With PBEsol, we obtain for CuAu-ordered AgInSe2 (P-4m2) a ρ of 5.792 g cm⁻³, an avg. NN distance r_NN of 2.602 angstrom, a cell parameter a of 4.211 angstrom, a c of 6.154 angstrom and a mean Ag-site bond distance (CN = 4) of 2.597 angstrom. Experimentally, AgInSe2 (chalcopyrite, I-42d) has a density of 5.81 g/cm³ (X-ray).
Calculations on AsCd2GaY2 (Amm2, #38) with PBE yield a ρ of 6.618 g cm⁻³, an avg. NN distance r_NN of 2.954 angstrom, a cell parameter a of 6.002 angstrom, a unit-cell parameter b of 4.995 angstrom, a c of 9.161 angstrom and a mean Cd-site bond distance (CN = 10) of 3.221 angstrom.
With PBE, we obtain for AgNiO2 (Cmcm) a ρ of 7.062 g cm⁻³, an avg. NN distance r_NN of 1.986 angstrom, a cell parameter a of 2.976 angstrom, a unit-cell parameter b of 5.076 angstrom, a c of 12.36 angstrom and a mean Ni-site bond distance (CN = 6) of 1.963 angstrom.
With PBE, we obtain for Mg2Mn4S5Se (P3m1, #156) a ρ of 3.032 g cm⁻³, an avg. NN distance r_NN of 2.455 angstrom, a cell parameter a of 4.059 angstrom, a c of 19.49 angstrom and a mean Mn-site bond distance (CN = 4) of 2.458 angstrom.
With PBE+D3(BJ), we obtain for AgH4O4Sb (P2/m, #10) a ρ of 4.561 g cm⁻³, an avg. NN distance r_NN of 1.259 angstrom, a cell parameter a of 4.535 angstrom, a unit-cell parameter b of 3.676 angstrom, a c of 6.502 angstrom and a β (conventional cell) of 90.69 deg.
With PBEsol, we obtain for B4Co2NiPt (Pm, #6) a ρ of 10.22 g cm⁻³, an avg. NN distance r_NN of 1.964 angstrom, a cell parameter a of 3.957 angstrom, a unit-cell parameter b of 3.052 angstrom, a c of 5.584 angstrom and a β (conventional cell) of 92.18 deg.
Calculations on MoN2V (P-6m2, #187) with PBE yield a ρ of 7.693 g cm⁻³, an avg. NN distance r_NN of 2.113 angstrom, a cell parameter a of 2.822 angstrom, a c of 5.474 angstrom and a mean V-site bond distance (CN = 6) of 2.099 angstrom.
With PBEsol, we obtain for Te8WZr (P422, #89) a ρ of 7.455 g cm⁻³, an avg. NN distance r_NN of 2.840 angstrom, a cell parameter a of 6.481 angstrom, a c of 6.873 angstrom and a mean Zr-site bond distance (CN = 8) of 2.944 angstrom.
Calculations on FeS2SbSe2 (P-6m2, #187) with rVV10 (remark: not the ground state) yield a ρ of 5.070 g cm⁻³, an avg. NN distance r_NN of 2.603 angstrom, a cell parameter a of 3.577 angstrom, a c of 11.81 angstrom and a mean Sb-site bond distance (CN = 6) of 2.715 angstrom.
With PBEsol, we obtain for body-centered cubic Au a ρ of 19.17 g cm⁻³ and a cell parameter a of 3.243 angstrom. Experimentally, Au (fcc, Fm-3m) has a density of 19.31 g/cm³.
With PBE, we obtain for AlRuTaTi (P4mm, #99) a ρ of 9.189 g cm⁻³, an avg. NN distance r_NN of 2.716 angstrom, a cell parameter a of 2.969 angstrom, a c of 7.317 angstrom and a mean Al-site bond distance (CN = 14) of 3.022 angstrom.
Calculations on Br3In6N (Fm-3m, #225) with PBEsol yield a ρ of 4.995 g cm⁻³, an avg. NN distance r_NN of 2.742 angstrom, a cell parameter a of 10.78 angstrom and a d_avg (In site to first-shell neighbours) of 2.397 angstrom.